[HSE06 ΔSCF on r2SCAN geometries] amorphous InGaZnO4 of low density (4.75 g/cm³), O atom (neighbours Zn at 1.97 Å (which has 3 O), Zn at 2.11 Å (3 O), In at 2.15 Å (5 O), In at 2.16 Å (5 O); 2.72 Å from the defect) at an O vacancy holding one H (charge +1; as H on metal; the missing O was bonded to 1 In and 3 Zn; nearest metals Zn at 1.9 Å, In at 1.9 Å, Zn at 2.0 Å, Zn at 3.1 Å and Zn at 3.2 Å) (remark: not checked against measurements; a learned potential made the glass; without the cell's charged background, about 0.2 eV higher per unit of positive charge): core-level O 1s binding-energy shift (relative to its element's mean in the defect-free film) = 0.06 eV